DFT results

Formula & Case & Functional & Remark & Molecular ΔE$_{ads}$ (negative for binding) [eV] \\
\hline
bare copper(111) & RuO4 adsorbed on a full inhibitor layer of butylphosphonic acid (bound by BuPO3H2 → PC4H10O3* + ½ H2; 5.4 per nm²), less one molecule per cell,, surface cell area 1.48 nm² & rev-vdW-DF2//r²SCAN+rVV10 & not checked against measurements; it binds more strongly between the inhibitors; the adsorbed precursor is ionized, so this holds only at about one per cell; the reference layer relaxed to a lower form & -0.64 \\
amorphous Al$_{2}$O$_{3}$ with 7.2 OH/nm² & (diethylamino)trimethylsilane adsorbed, surface cell area 1.11 nm² & HSE06-D3(BJ)//r²SCAN+rVV10 & not checked against measurements; one patch of a glass that a learned potential made; the slab has a lower form & -1.19 \\